Simulation summary

formula	space group	method	atomic volume [Å³/atom]
CdBeGe2As4	I-4, No. 82	GGA-PBEsol	22.2
V2TiTa3N6	P-6, No. 174	SCAN+rVV10	10.4
Zn2AcPN4	I-42m, No. 121	GGA-PBEsol	12.3
VBi2SbO8	I-4, No. 82	AM05	13.4